Task: estimate the transition-state theory on r²SCAN+rVV10 result for bis(ethylcyclopentadienyl)ruthenium adsorbed on a full inhibitor layer of (dimethylamino)trimethylsilane (bound by SiMe3(NMe2) + H* → SiC3H9* + C2H7N; 2.7 per nm²), less one molecule per cell, on amorphous WO₃ with 4.1 × 10¹⁴ OH/cm² (model of W native oxide) (1.46 nm² cell) (remark: not checked against measurements; one patch of a glass that a learned potential made; with estimated vibrations).
Answer: Arrhenius activation energy of molecular desorption (250 °C) 0.78 eV, log10 of the prefactor of molecular desorption in s⁻¹ (250 °C) 18.2, log10 of the rate constant of molecular desorption in s⁻¹ (150 °C) 8.9, log10 of the rate constant of molecular desorption in s⁻¹ (250 °C) 10.7 and log10 of the rate constant of molecular desorption in s⁻¹ (350 °C) 11.9

Task: estimate the transition-state theory on optB88-vdW//r²SCAN+rVV10 result for tetrakis(dimethylamido)molybdenum adsorbed on a full inhibitor layer of (dimethylamino)trimethylsilane (bound by SiMe3(NMe2) → SiC5H14N* + ½ H2; 2.0 per nm²), less one molecule per cell, on clean (110) surface of tungsten (1.48 nm² cell) (remark: not checked against measurements; with estimated vibrations).
Answer: Arrhenius activation energy of molecular desorption (250 °C) 2.69 eV, log10 of the rate constant of molecular desorption in s⁻¹ (150 °C) -8.9, log10 of the rate constant of molecular desorption in s⁻¹ (250 °C) -2.8 and log10 of the rate constant of molecular desorption in s⁻¹ (350 °C) 1.4

Task: estimate the transition-state theory on HSE06-D3(BJ)//r²SCAN+rVV10 result for Mo(CO)6 adsorbed on a full inhibitor layer of iodoethane (bound by EtI + H* → C2H5* + HI; 4.5 per nm²), less one molecule per cell, on a-Al₂O₃ slab with 7.2 surface OH per nm² (1.11 nm² cell) (remark: not checked against measurements; one patch of a glass that a learned potential made; the slab has a lower form; with estimated vibrations).
Answer: Arrhenius activation energy of molecular desorption (250 °C) 0.50 eV, log10 of the rate constant of molecular desorption in s⁻¹ (150 °C) 10.4, log10 of the rate constant of molecular desorption in s⁻¹ (250 °C) 11.6 and log10 of the rate constant of molecular desorption in s⁻¹ (350 °C) 12.4

Q: What does transition-state theory on HSE06-D3(BJ)//r²SCAN+rVV10 give for iodoethane adsorbed on a-SiO₂ slab with 4.1 surface OH per nm² (1.45 nm² cell) (remark: not checked against measurements; one patch of a glass that a learned potential made; the slab has a lower form)?
A: The Arrhenius activation energy of molecular desorption (250 °C) is 0.77 eV, the log10 of the rate constant of molecular desorption in s⁻¹ (150 °C) is 7.0, the log10 of the rate constant of molecular desorption in s⁻¹ (250 °C) is 8.8, the log10 of the rate constant of molecular desorption in s⁻¹ (350 °C) is 10.0 and the log10 of the rate constant of molecular desorption in s⁻¹ (450 °C) is 10.8.

Q: What does transition-state theory on ωB97M-V//r²SCAN+rVV10 give for 1,3-dimethylimidazol-2-ylidene adsorbed on a-HfO₂ slab with 6.7 surface OH per nm² (1.19 nm² cell) (remark: not checked against measurements; one patch of a glass that a learned potential made)?
A: The Arrhenius activation energy of molecular desorption (250 °C) is 1.65 eV, the log10 of the rate constant of molecular desorption in s⁻¹ (150 °C) is -1.9, the log10 of the rate constant of molecular desorption in s⁻¹ (250 °C) is 1.9, the log10 of the rate constant of molecular desorption in s⁻¹ (350 °C) is 4.5 and the log10 of the rate constant of molecular desorption in s⁻¹ (450 °C) is 6.3.

Task: estimate the transition-state theory on ωB97M-V//r²SCAN+rVV10 result for (ethylcyclopentadienyl)(pyrrolyl)ruthenium adsorbed on a-TiO₂ slab with 4.1 surface OH per nm² (1.46 nm² cell) (remark: not checked against measurements; one patch of a glass that a learned potential made).
Answer: Arrhenius activation energy of molecular desorption (250 °C) 1.70 eV, log10 of the rate constant of molecular desorption in s⁻¹ (150 °C) -1.3, log10 of the rate constant of molecular desorption in s⁻¹ (250 °C) 2.6, log10 of the rate constant of molecular desorption in s⁻¹ (350 °C) 5.2 and log10 of the rate constant of molecular desorption in s⁻¹ (450 °C) 7.0

Q: What does transition-state theory on rev-vdW-DF2//r²SCAN+rVV10 give for H2 adsorbed on amorphous Ta₂O₅ surface with 4.7 OH groups per nm² after bis(ethylcyclopentadienyl)ruthenium reacts with O-H* to form O-Ru(EtCp)* and release ethylcyclopentadiene (1.27 nm² cell) (remark: not checked against measurements; one patch of a glass that a learned potential made; the adsorbed molecule has a nearly broken bond; the slab has a lower form)?
A: The Arrhenius activation energy of molecular desorption (250 °C) is 0.29 eV, the log10 of the rate constant of molecular desorption in s⁻¹ (150 °C) is 12.1 and the log10 of the rate constant of molecular desorption in s⁻¹ (250 °C) is 12.8.

Q: What does transition-state theory on HSE06-D3(BJ)//r²SCAN+rVV10 give for trihydrido(trimethylamine)aluminium adsorbed on amorphous Si₃N₄ surface with 4.3 NH₂ nm⁻² and 4.3 NH nm⁻² (1.16 nm² cell) (remark: not checked against measurements; one patch of a glass that a learned potential made; the slab has a lower form)?
A: The Arrhenius activation energy of molecular desorption (250 °C) is 1.10 eV, the log10 of the rate constant of molecular desorption in s⁻¹ (150 °C) is 4.4, the log10 of the rate constant of molecular desorption in s⁻¹ (250 °C) is 7.0, the log10 of the rate constant of molecular desorption in s⁻¹ (350 °C) is 8.6 and the log10 of the rate constant of molecular desorption in s⁻¹ (450 °C) is 9.8.

Task: estimate the transition-state theory on optB88-vdW//r²SCAN+rVV10 result for tricarbonyl(cycloheptatriene)molybdenum adsorbed on a full inhibitor layer of pyridine (bound by pyridine → C5H4N* + ½ H2; 4.6 per nm²), less one molecule per cell, on clean (110) surface of molybdenum (1.54 nm² cell) (remark: not checked against measurements; with estimated vibrations).
Answer: Arrhenius activation energy of molecular desorption (250 °C) 0.80 eV, log10 of the rate constant of molecular desorption in s⁻¹ (150 °C) 8.4, log10 of the rate constant of molecular desorption in s⁻¹ (250 °C) 10.2 and log10 of the rate constant of molecular desorption in s⁻¹ (350 °C) 11.4

Task: estimate the transition-state theory on rev-vdW-DF2//r²SCAN+rVV10 result for RuO4 adsorbed on a full inhibitor layer of butylphosphonic acid (bound by BuPO3H2 → PC4H10O3* + ½ H2; 5.7 per nm²), less one molecule per cell, on clean (0001) surface of ruthenium (1.57 nm² cell) (remark: not checked against measurements; it binds more strongly between the inhibitors; the adsorbed precursor is ionized, so this holds only at about one per cell; the reference layer relaxed to a lower form; with estimated vibrations).
Answer: Arrhenius activation energy of molecular desorption (250 °C) 1.19 eV, log10 of the rate constant of molecular desorption in s⁻¹ (150 °C) 1.2, log10 of the rate constant of molecular desorption in s⁻¹ (250 °C) 3.9 and log10 of the rate constant of molecular desorption in s⁻¹ (350 °C) 5.8

Task: estimate the transition-state theory on HSE06-D3(BJ)//r²SCAN+rVV10 result for dicarbonyl(cyclopentadienyl)(ethyl)ruthenium adsorbed on hydroxylated monoclinic ZrO2(-111), with 4.5 bridging OH per nm² (1.33 nm² cell) (remark: not checked against measurements).
Answer: Arrhenius activation energy of molecular desorption (250 °C) 0.93 eV, log10 of the rate constant of molecular desorption in s⁻¹ (150 °C) 7.5, log10 of the rate constant of molecular desorption in s⁻¹ (250 °C) 9.7, log10 of the rate constant of molecular desorption in s⁻¹ (350 °C) 11.1 and log10 of the rate constant of molecular desorption in s⁻¹ (450 °C) 12.1

Task: estimate the transition-state theory on optB88-vdW//r²SCAN+rVV10 result for Mo(CO)6 adsorbed on TiN(111) fully covered by NH groups sitting where the next N atoms would be (0.93 nm² cell) (remark: not checked against measurements).
Answer: Arrhenius activation energy of molecular desorption (250 °C) 0.44 eV, log10 of the rate constant of molecular desorption in s⁻¹ (150 °C) 11.1, log10 of the rate constant of molecular desorption in s⁻¹ (250 °C) 12.1 and log10 of the rate constant of molecular desorption in s⁻¹ (350 °C) 12.8

Q: What does transition-state theory on rev-vdW-DF2//r²SCAN+rVV10 give for (cyclopentadienyl)trimethoxohafnium adsorbed on clean (0001) surface of cobalt (0.84 nm² cell) (remark: this method missed its lab check on desorption; crowded by its periodic images)?
A: The Arrhenius activation energy of molecular desorption (250 °C) is 1.45 eV, the log10 of the rate constant of molecular desorption in s⁻¹ (150 °C) is 3.9, the log10 of the rate constant of molecular desorption in s⁻¹ (250 °C) is 7.3, the log10 of the rate constant of molecular desorption in s⁻¹ (350 °C) is 9.5 and the log10 of the rate constant of molecular desorption in s⁻¹ (450 °C) is 11.1.

Task: estimate the transition-state theory on rev-vdW-DF2//r²SCAN+rVV10 result for bis(dimethylamino)dimethylsilane adsorbed on model native oxide of Cu: Cu₂O(100), bridging OH coverage 5.6 per nm² (1.43 nm² cell) (remark: not checked against measurements).
Answer: Arrhenius activation energy of molecular desorption (250 °C) 0.77 eV, log10 of the rate constant of molecular desorption in s⁻¹ (150 °C) 10.1, log10 of the rate constant of molecular desorption in s⁻¹ (250 °C) 11.9 and log10 of the rate constant of molecular desorption in s⁻¹ (350 °C) 13.1

Task: estimate the transition-state theory on optB88-vdW//r²SCAN+rVV10 result for MoOCl4 adsorbed on bare WC(0001), ending in W (0.88 nm² cell) (remark: not checked against measurements).
Answer: Arrhenius activation energy of molecular desorption (250 °C) 3.53 eV, log10 of the rate constant of molecular desorption in s⁻¹ (150 °C) -25.0, log10 of the rate constant of molecular desorption in s⁻¹ (250 °C) -17.0, log10 of the rate constant of molecular desorption in s⁻¹ (350 °C) -11.5 and log10 of the rate constant of molecular desorption in s⁻¹ (450 °C) -7.6

Q: What does transition-state theory on optB88-vdW//r²SCAN+rVV10 give for AlCl3 adsorbed on a full inhibitor layer of butanethiol (bound by BuSH → C4H9S* + ½ H2; 6.1 per nm²), less one molecule per cell, on clean (111) surface of copper (1.48 nm² cell) (remark: not checked against measurements; the adsorbed precursor has a lower state, perhaps behind a barrier; with estimated vibrations)?
A: The Arrhenius activation energy of molecular desorption (250 °C) is 0.54 eV, the log10 of the rate constant of molecular desorption in s⁻¹ (150 °C) is 9.6, the log10 of the rate constant of molecular desorption in s⁻¹ (250 °C) is 10.9 and the log10 of the rate constant of molecular desorption in s⁻¹ (350 °C) is 11.7.